Computed values

Cd substituting for Li in Li2CuAsS4 in I-42m (1 in 8) was studied in vdW-DF3-opt1 (remark: doubtful: it includes the strain energy of another functional's geometry), where its substitution energy equals 1.59 eV. O-site Cl (Cl_O) (1-fold site) in Cr2 Fe1 O8 Sr1 in P-3 (1 in every 24 substituted) was studied in r²SCAN, where its substitution energy equals 0.86 eV. Within r²SCAN, Y-site Na (Na_Y) in AlB2-type YB2 in P6/mmm (1 in every 8 substituted) is found to have a substitution energy of 2.92 eV. Within rVV10, Cl substituting for S (site 4 of 7) in NbW3S7Se in Cm (1 in 14) is found to have a substitution energy of -0.28 eV. Within r²SCAN, Ge-site As (As_Ge) (next to 2 Ge, 4 Mo and 5 Ti) in Ge5 Mo2 Ti4 in C2/c (1 in every 20 substituted) is found to have a substitution energy of -0.04 eV. Ti-site Mg (Mg_Ti) in half-Heusler TiPtGe (1 in every 8 substituted) was studied in rSCAN (remark: doubtful: it includes the strain energy of another functional's geometry), where its substitution energy equals 1.68 eV. Ag-site Zn (Zn_Ag) in Ag2 Ga1 Sn1 Sr1 in I4mm (1 in every 10 substituted) was studied in r2SCAN+rVV10 (remark: doubtful: it includes the strain energy of another functional's geometry), where its substitution energy equals -0.17 eV. Ba-site Sc (Sc_Ba) in Ba2 La1 Nb1 O6 in C2/m (1 in every 6 substituted) was studied in r²SCAN, where its substitution energy equals 1.45 eV. Ga-site Zn (Zn_Ga) (site 2 of 3) in Au1 Ca2 Ga4 Pd3 in C222 (1 in every 12 substituted) was studied in PET-MAD-S 1.6 (machine-learned potential), where its substitution energy equals 0.25 eV. Within r²SCAN, Br-site S (S_Br) in Ba2 Br1 F2 I1 in P4mm (1 in every 4 substituted) is found to have a substitution energy of 2.77 eV. O-site B (B_O) in A-site-ordered perovskite LaCr4Cu3O12 (1 in every 24 substituted) was studied in r²SCAN (remark: doubtful), where its substitution energy equals 4.86 eV. Within LDA, Ge-site C (C_Ge) (site 2 of 3) in Ge3 Si7 Sn2 in Pm (1 in every 6 substituted) (remark: doubtful: it includes the strain energy of another functional's geometry) is found to have a substitution energy of 1.91 eV. Ge substituting for In (site 1 of 6) in Au5Ag4In6 in Cm (1 in 18) was studied in r²SCAN, where its substitution energy equals 0.63 eV. Within SCAN+rVV10, Ti-site Y (Y_Ti) in tistarite (Ti2O3) (1 in every 16 substituted) (remark: doubtful: it includes the strain energy of another functional's geometry) is found to have a substitution energy of -0.58 eV. Ta-site Pb (Pb_Ta) in Ta1 W1 in P4/nmm (1 in every 16 substituted) was studied in TM (remark: doubtful: it includes the strain energy of another functional's geometry), where its substitution energy equals 2.28 eV. Within AM05, Ta-site Mo (Mo_Ta) in Ir1 Ru1 Sc1 Ta1 in F-43m (1 in every 8 substituted) (remark: doubtful: it includes the strain energy of another functional's geometry) is found to have a substitution energy of 1.38 eV. In-site Pb (Pb_In) (next to 1 P and 3 Sb) in Ga1 In1 P1 Sb1 in Cm (1 in every 9 substituted) was studied in r²SCAN, where its substitution energy equals 1.38 eV. Within r²SCAN, Mo-site Ir (Ir_Mo) in A15 Mo3Si (1 in every 24 substituted) is found to have a substitution energy of 0.92 eV. Hf substituting for Y (site 3 of 3) in Mg4Y5Ag in P4/mmm (1 in 20) was studied in r²SCAN, where its substitution energy equals 1.21 eV. Ta-site Ge (Ge_Ta) in Co1 Ta2 in I4/mcm (1 in every 16 substituted) was studied in PET-OMat-S (machine-learned potential), where its substitution energy equals 0.66 eV. N-site Si (Si_N) in N2 Se1 Zr2 in P63/mmc (1 in every 16 substituted) was studied in BLYP (remark: doubtful: it includes the strain energy of another functional's geometry), where its substitution energy equals 6.27 eV. Co-site Ir (Ir_Co) in Co1 Ge1 Ta1 in F-43m (1 in every 8 substituted) was studied in r2SCAN+rVV10, where its substitution energy equals -0.22 eV. Within PBEsol, B substituting for Si (next to 1 Ge and 3 Si) in Ge2Si3 in I41 (1 in 24) is found to have a substitution energy of 0.66 eV. Within BEEF-vdW, Ti substituting for Y in YRuCu in C2/m (1 in 12) (remark: doubtful: it includes the strain energy of another functional's geometry) is found to have a substitution energy of 0.90 eV.